Compound; Space group; Case; Theory; Remark; Surface energy γ [J/m2]
monoclinic BiHgO₂Cl(131̄) surface; C2/c; -; r²SCAN+D4; -; 0.4
Ti2MoSi; F-43m; (331) surface; r²SCAN; -; 2.0
hexagonal Cu₄Se₃(101̄1) surface; P6₃/m; -; r²SCAN; perhaps lowered by a distortion; 0.3
tetragonal LaRu₂ZnP(101) surface; P4/nmm; -; r²SCAN; -; 1.6